DFT results

## tetragonal ordered AlAs0.75Sb0.25 (space group No. 115)
BEEF-vdW results
electron effective mass: 0.14 electron masses